Task: estimate the DFT-HSE06 result for wurtzite-derived Mg2PN3.
Answer: electron Fermi-surface complexity factor calculated with the HSE06 hybrid functional 1, effective mass m* of electrons along the axis of smallest mass from the HSE06 hybrid functional 0.38 m_0, effective mass m* of electrons along the axis of largest mass from the HSE06 hybrid functional 0.45 m_0, minimum same-k energy spacing from the lowest conduction band to the next near the conduction band minimum in HSE06 0.80 eV, assured HSE06 conduction-band complexity factor 1 and assured conduction-band density of states effective mass at the HSE06 level 0.40 m_0

Task: estimate the DFT-HSE06 result for MgSb2O6 (space group P42/mnm).
Answer: electron Fermi-surface complexity factor calculated with the HSE06 hybrid functional 1, effective mass m* of electrons along the axis of smallest mass from the HSE06 hybrid functional 0.29 m_0, effective mass m* of electrons along the axis of largest mass from the HSE06 hybrid functional 0.34 m_0, minimum same-k energy spacing from the lowest conduction band to the next near the conduction band minimum in HSE06 2.1 eV, assured HSE06 conduction-band complexity factor 1 and assured conduction-band density of states effective mass at the HSE06 level 0.31 m_0

Q: What does DFT-HSE06 give for BaTe2O6 (space group Cmcm)?
A: The electron Fermi-surface complexity factor calculated with the HSE06 hybrid functional is 1.1, the effective mass m* of electrons along the axis of smallest mass from the HSE06 hybrid functional is 0.68 m_0, the effective mass m* of electrons along the axis of largest mass from the HSE06 hybrid functional is 1.57 m_0, the minimum same-k energy spacing from the lowest conduction band to the next near the conduction band minimum in HSE06 is 1.5 eV, the assured HSE06 conduction-band complexity factor is 1.1 and the assured conduction-band density of states effective mass at the HSE06 level is 1.15 m_0.

Task: estimate the DFT-HSE06 result for La2ZnPdO6 (space group P2_1/c).
Answer: electron Fermi-surface complexity factor calculated with the HSE06 hybrid functional 2.3, effective mass m* of electrons along the axis of smallest mass from the HSE06 hybrid functional 1.04 m_0, effective mass m* of electrons along the axis of largest mass from the HSE06 hybrid functional 1.26 m_0, minimum same-k energy spacing from the lowest conduction band to the next near the conduction band minimum in HSE06 0.01 eV, assured HSE06 conduction-band complexity factor 1 and assured conduction-band density of states effective mass at the HSE06 level 1.08 m_0

Q: What does DFT-HSE06 give for Zn2InGaO5 (space group P6_3/mmc)?
A: The electron Fermi-surface complexity factor calculated with the HSE06 hybrid functional is 1, the effective mass m* of electrons along the axis of smallest mass from the HSE06 hybrid functional is 0.26 m_0, the effective mass m* of electrons along the axis of largest mass from the HSE06 hybrid functional is 0.26 m_0, the minimum same-k energy spacing from the lowest conduction band to the next near the conduction band minimum in HSE06 is 0.43 eV, the assured HSE06 conduction-band complexity factor is 1 and the assured conduction-band density of states effective mass at the HSE06 level is 0.25 m_0.

Q: What does DFT-HSE06 give for cuspidine-type La4Ga2O9?
A: The electron Fermi-surface complexity factor calculated with the HSE06 hybrid functional is 1, the effective mass m* of electrons along the axis of smallest mass from the HSE06 hybrid functional is 0.53 m_0, the effective mass m* of electrons along the axis of largest mass from the HSE06 hybrid functional is 0.54 m_0, the minimum same-k energy spacing from the lowest conduction band to the next near the conduction band minimum in HSE06 is 0.83 eV, the assured HSE06 conduction-band complexity factor is 1 and the assured conduction-band density of states effective mass at the HSE06 level is 0.52 m_0.

Q: What does DFT-HSE06 give for Sr3Ge2B6O16 (space group P-1)?
A: The electron Fermi-surface complexity factor calculated with the HSE06 hybrid functional is 1, the effective mass m* of electrons along the axis of smallest mass from the HSE06 hybrid functional is 0.56 m_0, the effective mass m* of electrons along the axis of largest mass from the HSE06 hybrid functional is 0.67 m_0, the minimum same-k energy spacing from the lowest conduction band to the next near the conduction band minimum in HSE06 is 1.15 eV, the assured HSE06 conduction-band complexity factor is 1 and the assured conduction-band density of states effective mass at the HSE06 level is 0.59 m_0.

Q: What does DFT-HSE06 give for ilmenite-type MgSnO3 (space group R-3)?
A: The electron Fermi-surface complexity factor calculated with the HSE06 hybrid functional is 1, the effective mass m* of electrons along the axis of smallest mass from the HSE06 hybrid functional is 0.32 m_0, the effective mass m* of electrons along the axis of largest mass from the HSE06 hybrid functional is 0.34 m_0, the assured HSE06 conduction-band complexity factor is 1, the assured conduction-band density of states effective mass at the HSE06 level is 0.32 m_0 and the minimum direct CB1–CB2 splitting near the CBM (HSE06, up to 5 eV) is 3.34 eV.

Task: estimate the DFT-HSE06 result for Cu2CdSiO4 (space group I-4).
Answer: electron Fermi-surface complexity factor calculated with the HSE06 hybrid functional 1, effective mass m* of electrons along the axis of smallest mass from the HSE06 hybrid functional 0.41 m_0, effective mass m* of electrons along the axis of largest mass from the HSE06 hybrid functional 0.53 m_0, assured HSE06 conduction-band complexity factor 1, assured conduction-band density of states effective mass at the HSE06 level 0.44 m_0 and minimum direct CB1–CB2 splitting near the CBM (HSE06, up to 5 eV) 3.86 eV

Task: estimate the DFT-HSE06 result for monocalcium aluminate (CaAl2O4) (space group P2_1/m).
Answer: electron Fermi-surface complexity factor calculated with the HSE06 hybrid functional 1, effective mass m* of electrons along the axis of smallest mass from the HSE06 hybrid functional 0.66 m_0, effective mass m* of electrons along the axis of largest mass from the HSE06 hybrid functional 0.94 m_0, minimum same-k energy spacing from the lowest conduction band to the next near the conduction band minimum in HSE06 0.34 eV, assured HSE06 conduction-band complexity factor 0.9 and assured conduction-band density of states effective mass at the HSE06 level 0.47 m_0

Task: estimate the DFT-HSE06 result for double perovskite BYNO.
Answer: electron Fermi-surface complexity factor calculated with the HSE06 hybrid functional 6.4, effective mass m* of electrons along the axis of smallest mass from the HSE06 hybrid functional 0.77 m_0, effective mass m* of electrons along the axis of largest mass from the HSE06 hybrid functional 0.77 m_0, minimum same-k energy spacing from the lowest conduction band to the next near the conduction band minimum in HSE06 0.00 eV, assured HSE06 conduction-band complexity factor 4.4 and assured conduction-band density of states effective mass at the HSE06 level 2.05 m_0

Task: estimate the DFT-HSE06 result for calcite-type scandium borate (space group R-3c).
Answer: electron Fermi-surface complexity factor calculated with the HSE06 hybrid functional 2.8, effective mass m* of electrons along the axis of smallest mass from the HSE06 hybrid functional 1.47 m_0, effective mass m* of electrons along the axis of largest mass from the HSE06 hybrid functional 1.48 m_0, minimum same-k energy spacing from the lowest conduction band to the next near the conduction band minimum in HSE06 0.32 eV, assured HSE06 conduction-band complexity factor 2.8 and assured conduction-band density of states effective mass at the HSE06 level 2.95 m_0

Q: What does DFT-HSE06 give for Ge6SiO8 (space group F-43m)?
A: The electron Fermi-surface complexity factor calculated with the HSE06 hybrid functional is 4, the effective mass m* of electrons along the axis of smallest mass from the HSE06 hybrid functional is 0.60 m_0, the effective mass m* of electrons along the axis of largest mass from the HSE06 hybrid functional is 0.60 m_0, the minimum same-k energy spacing from the lowest conduction band to the next near the conduction band minimum in HSE06 is 0.98 eV, the assured HSE06 conduction-band complexity factor is 4 and the assured conduction-band density of states effective mass at the HSE06 level is 1.50 m_0.

Q: What does DFT-HSE06 give for Y3Ga5O12 (space group Ia-3d)?
A: The electron Fermi-surface complexity factor calculated with the HSE06 hybrid functional is 1, the effective mass m* of electrons along the axis of smallest mass from the HSE06 hybrid functional is 0.35 m_0, the effective mass m* of electrons along the axis of largest mass from the HSE06 hybrid functional is 0.35 m_0, the minimum same-k energy spacing from the lowest conduction band to the next near the conduction band minimum in HSE06 is 1.17 eV, the assured HSE06 conduction-band complexity factor is 1 and the assured conduction-band density of states effective mass at the HSE06 level is 0.34 m_0.

Task: estimate the DFT-HSE06 result for thallium metaphosphate (TlPO3) (space group P-42_1c).
Answer: electron Fermi-surface complexity factor calculated with the HSE06 hybrid functional 2, effective mass m* of electrons along the axis of smallest mass from the HSE06 hybrid functional 0.64 m_0, effective mass m* of electrons along the axis of largest mass from the HSE06 hybrid functional 1.08 m_0, minimum same-k energy spacing from the lowest conduction band to the next near the conduction band minimum in HSE06 0.12 eV, assured HSE06 conduction-band complexity factor 2 and assured conduction-band density of states effective mass at the HSE06 level 1.39 m_0

Task: estimate the DFT-HSE06 result for GaAl2N3 (space group Cmc21).
Answer: electron Fermi-surface complexity factor calculated with the HSE06 hybrid functional 1, effective mass m* of electrons along the axis of smallest mass from the HSE06 hybrid functional 0.28 m_0, effective mass m* of electrons along the axis of largest mass from the HSE06 hybrid functional 0.30 m_0, minimum same-k energy spacing from the lowest conduction band to the next near the conduction band minimum in HSE06 1.52 eV, assured HSE06 conduction-band complexity factor 1 and assured conduction-band density of states effective mass at the HSE06 level 0.29 m_0